Computed values

hafnium interstitial in amorphous Ru70Ta30, relaxed from the largest voids, mean over sites / DFT (r2SCAN) (remark: this method missed its lab check; a learned potential made the glass; single hops understate the barrier to diffusion) / barrier of the easiest single hop: 2.13 eV
indium interstitial in amorphous Ti42Si8N50, relaxed from the largest voids, mean over sites / PBEsol on r2SCAN geometries (remark: the same calculation in r2SCAN missed its lab check; a learned potential made the glass; single hops understate the barrier to diffusion) / barrier of the easiest single hop: 2.24 eV / solution energy at the easiest hop's saddle (against bulk In): 3.03 eV
beryllium interstitial in amorphous W50Si20N30, relaxed from the largest voids, mean over sites / DFT (r2SCAN) (remark: this method missed its lab check; a learned potential made the glass; single hops understate the barrier to diffusion) / barrier of the easiest single hop: 0.97 eV / solution energy at the easiest hop's saddle (against bulk Be): 0.60 eV